DFT results

Compound & Symmetry & Case & Functional & Remark & Result \\
\hline
Y2GeTaN5 & Cmc21 & - & r²SCAN & - & V/N 12.1 Å³ per atom \\
CaAgSb & Pnma & - & r²SCAN & - & mean Ca on-site force constant 61 N/m; mean Ag on-site force constant 42 N/m; mean Sb on-site force constant 98 N/m \\
Mg$_3$CdO$_4$ & Pmmm & - & r²SCAN & without LO-TO splitting & ω$_{max}$(Γ) 590 cm-1 \\
Ca$_3$GeS$_4$ & Pmm2 & - & r²SCAN & - & optical permittivity ε$_{opt}$ 6.75; ionic contribution to the dielectric constant 44.6; refraction index 2.60; birefringence Δn 0.353; reflectance R (hν < E$_g$) 0.197; α$_e$ 28.4 Å³ per formula unit \\
VAsO$_4$ & P2$_1$/c & T = 300 K & r²SCAN & - & 50% thermal conductivity accumulation frequency at 100 nm grain size 115 cm-1; 90% thermal conductivity accumulation frequency at 100 nm grain size 404 cm-1 \\
NbVS$_4$ & Cmm2 & - & r2SCAN+rVV10 & has imaginary modes; without LO-TO splitting & ω$_{max}$(Γ) 406 cm-1 \\
Sr$_4$GeS$_5$ & I4 & - & r2SCAN+rVV10 & - & V/N 26.2 Å³ per atom \\
double perovskite Ca$_2$FeOsO$_6$ & - & T = 600 K & r2SCAN+U & - & lattice thermal conductivity 3.0 W m-1 K-1; lattice contribution to thermal conductivity in the isotopically pure limit 3.0 W m-1 K-1; lattice thermal conductivity of a polycrystal with 100 nm grains 2.6 W m-1 K-1; phonon thermal diffusivity D$_{ph}$ 0.88 mm²/s; volumetric heat capacity at constant volume 3.40 MJ/(m³ K); heat-capacity-weighted relative anharmonic linewidth (% of phonon frequency) 5.3 \\